1. BiGaNi2TiHf (Fdd2): PBEsol formation energy per atom -0.48 eV per atom
2. Sc5GeS5 (C2/m): PBEsol formation energy per atom -1.83 eV per atom
3. Ru3Ir (P63/mmc): r2SCAN+rVV10 formation energy per atom -0.06 eV per atom
4. BiTa3K4O12 (Im-3m): BLYP (remark: doubtful: it includes the strain energy of another functional's geometry) formation energy per atom -2.45 eV per atom
5. RuRb2I6 (Fm-3m): PBEsol formation energy per atom -0.88 eV per atom
6. Cd5SSe3Te (R3m): PBEsol+D3 (remark: doubtful: it includes the strain energy of another functional's geometry) formation energy per atom -0.48 eV per atom
7. AlGa2As3 (Cc): r²SCAN formation energy per atom -0.50 eV per atom
8. In3Lu3Te5Se (Cm): r²SCAN formation energy per atom -1.12 eV per atom
9. Ta4Mo (I4/m): PET-OMAD-S (machine-learned potential) formation energy per atom -0.10 eV per atom
10. La6NO5 (C2/m): HSE06 (remark: doubtful: it includes the strain energy of another functional's geometry) formation energy per atom -2.66 eV per atom
11. InYSe3 (R3m): PET-MAD-S 1.6+D3(BJ) (machine-learned potential) formation energy per atom -1.44 eV per atom
12. ordered MgSe0.5Te0.5 (P4/mmm): r²SCAN formation energy per atom -1.17 eV per atom
13. BeTlSbCl6 (P3), sheet, 1 layer: r2SCAN+rVV10 formation energy per atom -1.17 eV per atom
14. CsVSSe2 (P-1): HSE06 (remark: doubtful: the cell's symmetry or starting geometry may have kept it from a lower structure) formation energy per atom -1.09 eV per atom
15. BiInAu2Ba (I-4m2): r2SCAN+D3(BJ)-ATM+SOC (remark: doubtful: it includes the strain energy of another functional's geometry) formation energy per atom -0.57 eV per atom
16. Ni5SiSeS (Cmcm): SevenNet-0 (machine-learned potential) (remark: doubtful: it includes the strain energy of another functional's geometry) formation energy per atom -0.40 eV per atom